Computed values

* amorphous Si$_2$N$_2$O terminated with 1.7 NH$_2$, 3.4 OH and 3.4 NH per nm², C atom (bonded to 3 H and C) of intact adsorbed MeCHO, coverage = 0.85/nm2: PBEsol ΔSCF on r2SCAN+rVV10 geometries (remark: not checked against measurements; one small patch, and a learned potential made the glass; the surface is metastable, as it has a lower form; at best metastable, as a reacted form is lower) core-level C 1s binding-energy shift (relative to C bonded to 3 H and C in gaseous MeCHO) -1.35 eV
* H$_2$ on Al-terminated RuAl(100) with 20.5 H atoms per nm² preadsorbed, 1.07 nm² of surface per periodic cell: rev-vdW-DF2 H–H bond length in the adsorbate 0.78 Å
* monoclinic hafnium oxide (P2$_1$/c), carbon-yttrium pair (C$_{O}$–Y$_{Hf}$), charge 0, spin 1/2, on the O site with 3 Hf at a mean 2.08 Å, about C1 symmetry, nucleus: Hf with 7 O at 2.04 to 2.24 Å, 3.15 Å from the atom with the most spin: r2SCAN on HSE06 geometries integrated spin magnetization in the atom's Voronoi volume 0.011 electrons
* monoclinic zirconia (P2$_1$/c), gallium substituting for zirconium, charge +2, spin 3/2, about C1 symmetry, nucleus: O with 1 Ga at 1.92 Å and 3 Zr at 2.22 to 2.47 Å, 3.25 Å from the atom with the most spin: HSE06 (remark: a lower, rearranged state exists) ¹⁷O Fermi contact term -2.92 MHz, ¹⁷O anisotropic HFCC A$_{aniso}$ (A∥ = A$_{iso}$ + 2A_aniso) -2.89 MHz, C$_Q$(¹⁷O) -2.83 MHz, EFG asymmetry (V$_{xx}$ − V$_{yy}$)/V$_{zz}$ 0.43, integrated spin magnetization in the atom's Voronoi volume 0.049 electrons, integrated s spin density inside the atomic PAW sphere 0.001 electrons
* wurtzite Al$_{0.67}$Sc$_{0.33}$N(0001) capacitor with short-circuited Pt(111) electrodes, 8 cation planes thick, ordered alloy with zigzag chains of the rarer cation, fcc Pt strained to fit the film, abrupt single-domain model, with Sc in place of all the outermost cations at its top interface, at the bottom electrode: RPBE on r2SCAN+rVV10 geometries (remark: the same calculation in r2SCAN+rVV10 missed its lab check; includes any change in the interface's bonding) change in electron barrier height on polarisation reversal (pointing away from the electrode minus towards it) -0.13 eV
* aqueous [La(SO4)(OH)(H2O)6], dodecahedral, singlet, ligand bound by 1 sulfuryl O; ligand, in any protonation state: sulfate: ωB97M-V/SMD//B3LYP-D4 with 12 explicit outer waters combined IAO charge of all outer-sphere H2O molecules -0.07 e
* Ge(110) with a single hydrogen atom chemisorbed on each first-layer germanium atom, etch step (*Ge)(*GeH)2Ge(OH) + H2O(g) + H2O(g) → (*GeH)2Ge(OH)2 + *GeH + H2O(g) (H2O breaking the Ge-Ge back bond, with a second H2O as the proton's relay), computational cell spanning 1.36 nm² in the surface plane: HSE06-D3(BJ)//r2SCAN+rVV10 (remark: its k-points omit Γ, so the gap may be too wide) theoretical thin-slab bandgap (before the etch step, surface states included) 2.47 eV, vacuum-referenced highest occupied eigenvalue of the slab prior to the step -5.30 eV, E$_{LUMO}$ (slab, before reaction, vs. vacuum) -2.83 eV, theoretical electronic band gap of the thin slab model at the end of the step, including surface states, with any evolved gas removed 2.49 eV, slab HOMO energy vs. vacuum after reaction, with any gas-phase product removed -5.44 eV, slab LUMO energy vs. vacuum after reaction, with any gas-phase product removed -2.94 eV
* cassiterite (tin dioxide), chromium substituting for tin, charge -1, spin 3/2, about D2h symmetry, nucleus: Sn with 6 O at 2.04 to 2.09 Å, 3.15 Å from the atom with the most spin, mean of 2 alike: PBEsol on HSE06 geometries (remark: not a gapped ground state in this method) integrated spin magnetization in the atom's Voronoi volume 0.011 electrons
* shorted metal/Al$_{0.67}$Sc$_{0.33}$N/metal structure ((0001)-oriented wurtzite film, Ru(0001) electrodes), 8 cation planes thick, ordered alloy with zigzag chains of the rarer cation, hcp Ru strained to fit the film, abrupt single-domain model, with 2/3 N added for each outermost cation at its top interface, polarized away from the top interface: PBEsol on r2SCAN+rVV10 geometries (remark: not checked against measurements; includes any change in the interface's reconstruction) excess-N formation energy E$_f$ relative to the stoichiometric interface (μ$_N$ from N$_2$ at 0 K, uncorrected) 0.50 eV per N added
* Co at the Σ = 9 (114)[1$\bar{1}$0] symmetric tilt grain boundary in fcc Rh, substitutional at Rh site, 0.82 solute atoms/nm²: PBEsol magnetic moment of the Co impurity 1.67 μ_B
* gas-phase abstraction Ru(cod)(CO)3 + NH2 → Ru(cyclo[CH2CH2CHCHCH2CHCHCH])(CO)3 + NH3, cod: 1,5-cyclooctadiene: transition-state theory with Eckart tunneling on r2SCAN-D4//ωB97X-D3(BJ) (remark: not checked against measurements) log₁₀ of the second-order rate constant (cm³ molecule⁻¹ s⁻¹) in the infinite-pressure limit at 100 °C -11.7, log₁₀ of the second-order rate constant (cm³ molecule⁻¹ s⁻¹) in the infinite-pressure limit at 200 °C -12.0, log₁₀ of the second-order rate constant (cm³ molecule⁻¹ s⁻¹) in the infinite-pressure limit at 300 °C -12.2, log₁₀ of the second-order rate constant (cm³ molecule⁻¹ s⁻¹) in the infinite-pressure limit at 400 °C -12.3
* MoP (P-6m2), free-standing 3.02 nm thick (0001) film, 19 atomic layers, both faces Mo-terminated, with 5.5 N atoms/nm² adsorbed in an ordered layer on the top face, 300 K, current along [1-100]: r²SCAN (remark: not checked against measurements) G$_{ball}$/W (ΔE$_F$ = -0.2 eV) 19.3 G₀/nm, G$_{ball}$/W (ΔE$_F$ = -0.1 eV) 20.2 G₀/nm, G$_{ball}$/W (ΔE$_F$ = +0.1 eV) 18.8 G₀/nm, G$_{ball}$/W (ΔE$_F$ = +0.2 eV) 18.1 G₀/nm
* CuInP$_2$S$_6$-type monolayer of CuSbP$_2$S$_6$, upward-pointing dipole, relaxed from a polar starting structure: PBEsol (remark: the same calculation in r2SCAN+rVV10 missed its lab check; another form is lower than the polar one) upward off-centering of the mobile cation from the layer center 1.345 Å
* Mg impurity in a Σ7 [$\bar{1}$11](321) symmetric tilt boundary of FCC Ir, substitutional at Ir site, 1.21 solute atoms/nm²: r²SCAN smallest distance between an magnesium atom and any iridium atom 2.68 Å, q$_{Bader}$(Mg solute) 1.65 e, grain boundary expansion relative to the clean boundary, measured along the boundary normal 0.02 Å
* hydroxylated hexagonal La$_2$O$_3$(0001) (10.0 OH/nm²), surface O atom (bonded to 2 H and 2 La; donating an H bond to Cl, donating an H bond to O; 0.2 Å above the adsorbate-free surface's top heavy atom) beside intact adsorbed MoO2Cl2, coverage = 0.83/nm2: r2SCAN ΔSCF on r2SCAN+rVV10 geometries (remark: its lab check passed, but had no case like this; one of several forms of this termination; the surface is metastable, as it has a lower form; partly dissociated, with a bond stretched by over 18%; the substrate's O line converged slowly; a bond of the surface opens) O 1s initial-state shift vs. the substrate line 2.20 eV
* alpha-cristobalite SiO$_2$ (101) surface carrying 4.9 × 10¹⁴ single silanols/cm², band of the O-H stretch of hydrogen-bonded OH bonded to Si (one mode per cell) at the reacting site after the step O-HfI3* + NH3 → O-HfI2(NH2)* + HI (earlier: HfI4 binds at O-H and loses I as HI), cell covering 1.6 square nanometres: r2SCAN+rVV10 (remark: such values missed their lab check in r2SCAN+rVV10; the product may have lower forms; rough for a hydrogen-bonded group) anharmonic vibrational frequency in the Morse approximation 2841 cm-1
* amorphous In-Ga-Zn oxide (In:Ga:Zn = 2:1:1), O atom (bonded to 2 In, 1 Ga and 1 Zn; 2.60 Å from the defect) at an O vacancy (charge +2; the missing O was bonded to 3 In and 1 Ga; nearest metals In at 2.2 Å, In at 2.3 Å, Ga at 2.4 Å, In at 2.5 Å and In at 3.3 Å): LAK on r2SCAN geometries (remark: such values missed their lab check; a learned potential made the glass) nuclear quadrupole coupling constant C_Q of ¹⁷O -3.23 MHz
* clean β-Si$_3$N$_4$(0001) surface, F atom (bonded to C, and to Si of the surface) of intact adsorbed CHF3, coverage = 0.67/nm2: r2SCAN+rVV10 (remark: the surface is metastable, as it has a lower form; at best metastable, as a reacted form is lower) bond distance R(F–C) 1.57 Å, d(F–Si_surf) 1.80 Å, vertical position with respect to the top non-H surface atom prior to adsorption 1.2 Å
* heavily doped CdTe (F-43m) with 6.25% substitution of Te by Cl ([Cl] = 9.0×10²⁰ cm⁻³), periodic doping, neutral charge state, lattice vectors held at pristine r2SCAN+rVV10 values, SOC off: HSE06 on r2SCAN geometries (remark: not checked against measurements) electron Fermi energy (E$_F$ − E$_c$) from the unperturbed host band structure at the same carrier concentration 1.191 eV, density of states at the Fermi energy for a rigid-band model of the pristine host with equal electron density 4.8e+21 per eV per cm³
* H-terminated Si(110), reaction GeH3SiH3(g) + H* → GeH3* + SiH4(g) (exchange with a surface group; the molecule's Ge atom gives one of its own H atoms to the leaving group, and takes the surface's) at a surface Si atom, calculated in a cell of 1.25 square nanometers: RPBE//r2SCAN+rVV10 (remark: not checked against measurements) E$_{ads}$ before reaction (negative = bound) 0.12 eV, reaction energy from separated reactants to separated products 0.10 eV, ΔE (separated reactants → adsorbed products, before desorption) 0.18 eV, volatile by-product desorption energy -0.08 eV
* amorphous Ga2O3, O atom (bonded to 3 Ga; 2.89 Å from the defect) at an O vacancy (charge +2; the missing O was bonded to 3 Ga; nearest metals Ga at 1.8 Å, Ga at 2.5 Å, Ga at 2.5 Å, Ga at 2.5 Å and Ga at 3.1 Å): LAK on r2SCAN geometries (remark: such values missed their lab check; a learned potential made the glass; includes a lasting rearrangement of the glass) nuclear quadrupole coupling constant C_Q of ¹⁷O 6.78 MHz
* the aqueous oxidation of the Si-H bond of Si-H on the dimer of a nine-atom cage cut from Si(100) and capped with H (a cluster model of silicon) by H2SO5, 3 further explicit waters, etchant at 1 mol/L, its parts already together, one-step oxidation: ωB97M-V/C-PCM//B3LYP-D4 (remark: this method missed its lab check; probably too high, as this functional overestimates saddles with a long O-O bond) Gibbs free energy of activation from the separated reactants, Si–O and H–O forming, Si–H and O–O breaking, H transferred, T = 25 °C 146.1 kJ mol⁻¹
* interstitial La in amorphous GeO$_2$, defect charge +3, E$_F$ at mid-gap, mean over cells (lowest-energy site in each): PBEsol on r2SCAN geometries (remark: not checked against measurements; a learned potential made the glass) E$_{sol}$ vs. bulk La -5.32 eV, E$_{sol}$ (ref. free La atom) -10.06 eV
* aqueous cleavage of the Si-H bond of Si-H on the dimer of a nine-atom cage cut from Si(100) and capped with H (a cluster model of silicon) by water (helped by NH3), associative pathway, 3 additional explicit waters, etchant concentration 1 mol/L: ωB97M-V/SMD//B3LYP-D4 (remark: this method missed its lab check) electronic energy of the pre-reaction complex with respect to the separated reactants -27.3 kJ mol⁻¹, TS1 electronic energy relative to infinitely separated reactants (Si-O bond forming, H transferring) 15.4 kJ mol⁻¹, ΔE$_{el}$(separated reactants → intermediate adduct) 1.3 kJ mol⁻¹, electronic energy of the second transition state relative to the separated reactants (Si-H breaks and 2 H transfers) 58.3 kJ/mol, E$_{el}$(product complex) − E$_{el}$(separated reactants) -59.3 kJ mol⁻¹